{"compound": "a free-standing (001) film of 6 cation layers cut from monoclinic (P21/c) Hf0.5Zr0.5O2", "system": "Hf and Zr in alternate planes, with 2 × (O replaced by 2 F) on each face per 27 Å² cell", "method": "one-shot HSE06 on r2SCAN+rVV10 orbitals and geometries", "remark": "not checked against measurements; the k-mesh can miss a band edge", "ionisation energy (mean of both faces) [eV]": 10.26, "electron affinity (mean of both faces) [eV]": 4.63, "calculated band gap (counting any surface states) [eV]": 5.63}
{"compound": "freestanding HfO2 membrane with (110) faces and 8 cation layers, derived from the polar oIII polymorph (Pca2_1)", "system": "polarization axis c, +3% applied biaxial strain, adsorbate-free", "method": "one-shot HSE06 on r2SCAN+rVV10 orbitals and geometries", "remark": "this method missed its lab check; the k-mesh can miss a band edge", "ionisation energy (from the bulk band edge, mean of both faces) [eV]": 6.99}
{"compound": "a free-standing (001) film of 5 cation layers cut from θ (C2/m) Al2O3", "system": "indexed on a 11.8 × 2.9 × 5.6 Å cell, bare", "method": "r2SCAN+rVV10", "remark": "the same calculation in HSE06 missed its lab check; the k-mesh can miss a band edge", "ionisation energy (from the bulk band edge, face with the higher vacuum level) [eV]": 8.55, "ionisation energy (from the bulk band edge, face with the lower vacuum level) [eV]": 8.21}
{"compound": "isolated MgO(110) slab of 10 cation planes built from the B1 (Fm-3m) phase", "system": "2×2 periodicity, peroxide formed by adding 2 O to each face per 50 Å² cell", "method": "one-shot HSE06 on r2SCAN+rVV10 orbitals and geometries", "remark": "this method missed its lab check; the k-mesh can miss a band edge", "ionisation energy (from the bulk band edge, mean of both faces) [eV]": 6.80}
{"compound": "freestanding ZrO2 membrane with (001) faces and 6 cation layers, derived from the polar oIII polymorph (Pca2_1)", "system": "unpassivated film, in-plane lattice biaxially strained by -3%, c is the polar axis, surface names follow its pre-relaxation polarization", "method": "HSE06 on r2SCAN+rVV10 geometries", "remark": "not checked against measurements; the film left that phase as it relaxed, and what it became depends on the search; the k-mesh can miss a band edge", "ionisation energy (polarization's positive face) [eV]": 8.52, "ionisation energy (polarization's negative face) [eV]": 8.52, "electron affinity (polarization's positive face) [eV]": 3.35, "electron affinity (polarization's negative face) [eV]": 3.35, "calculated band gap (counting any surface states) [eV]": 5.17}
{"compound": "unsupported (001) thin film of I41/amd anatase TiO2 with a thickness of 6 metal-atom layers", "system": "2 by 2 cell, each surface having taken up 6 HF for every 57 Å²", "method": "r2SCAN+rVV10", "remark": "not checked against measurements; some molecules are loosely bound and turn easily; sensitive to the arrangement of H; the k-mesh can miss a band edge", "ionisation energy (mean of both faces) [eV]": 7.84, "electron affinity (mean of both faces) [eV]": 5.31, "calculated band gap (counting any surface states) [eV]": 2.53}
{"compound": "unsupported 6-cation-layer slab model of the (11-20) surface of α-Ga2O3 (corundum, R-3c)", "system": "reference cell for hkl: 5.0 × 5.0 × 13.4 Å, adsorbate loading per face: 2 HF per 39 Å²", "method": "one-shot HSE06 on r2SCAN+rVV10 orbitals and geometries", "remark": "this method missed its lab check; sensitive to the arrangement of H; the k-mesh can miss a band edge", "ionisation energy (from the bulk band edge, mean of both faces) [eV]": 8.94}
{"compound": "(11-20)-cut slab of B4 (wurtzite, P63mc) GaN with 10 cationic layers and vacuum on both sides", "system": "+2% equibiaxial strain, adsorbate-free", "method": "r2SCAN+rVV10", "remark": "not checked against measurements; the k-mesh can miss a band edge", "ionisation energy (mean of both faces) [eV]": 6.11, "electron affinity (mean of both faces) [eV]": 4.09, "calculated band gap (counting any surface states) [eV]": 2.02}